Computed values

[r2SCAN+rVV10] trigonal CuLuTe2 (space group P3m1): average volume per atom = 27 Å3/atom
[r2SCAN] tetragonal Pt11CuO16 (space group I-42m): average volume per atom = 12 Å3/atom
[PBE] magnetite (Fe3O4) (space group Fd-3m): site magnetic moment (max.) = 3.40 Bohr magnetons, μ_0M_s = 0.63 T, modulus of the electron spin polarization P(EF) = 100 %, energy of the lowest non-ferromagnetic order relative to the ferromagnetic state = -424 meV per magnetic atom; vs lab value: ordered moment = 3.6 μB (single crystal, for Fe, 298 K, B (octahedral) site, possibly 1.2% Ti, room temperature uncertain), saturation magnetisation = 0.592 T (magnetite)
[r2SCAN] tetragonal Be2OF2 (space group I-4m2): formation energy = -3.2 eV atom⁻¹